First-principles data

V8Nb3Hf (space group P3m1) / r2SCAN meta-GGA / density of states at the Fermi level with spin-orbit coupling: 1.24 per eV per atom / atomisation energy per atom including spin-orbit effects: 5.22 eV atom⁻¹
PdRuTa2 (space group P4/mmm) / r2SCAN meta-GGA / density of states at the Fermi level with spin-orbit coupling: 0.71 per eV per atom
Hf2GeSb3 (space group P-4m2) / r2SCAN meta-GGA / density of states at the Fermi level with spin-orbit coupling: 0.29 per eV per atom
YbCaC2Br (space group P-1) / r2SCAN meta-GGA / density of states at the Fermi level with spin-orbit coupling: 0.56 per eV per atom
VTaS4 (space group P2/m) / r2SCAN+rVV10 / density of states at the Fermi level with spin-orbit coupling: 0.30 per eV per atom / atomisation energy per atom including spin-orbit effects: 5.31 eV atom⁻¹
Sc6ZnBi2 (space group P-62m) / r2SCAN meta-GGA / density of states at the Fermi level with spin-orbit coupling: 0.48 per eV per atom
InPt4Pr (space group F-43m) / r2SCAN meta-GGA / density of states at the Fermi level with spin-orbit coupling: 0.48 per eV per atom
Sn5Ni3Sr2 (space group Ibam) / r2SCAN meta-GGA / density of states at the Fermi level with spin-orbit coupling: 0.43 per eV per atom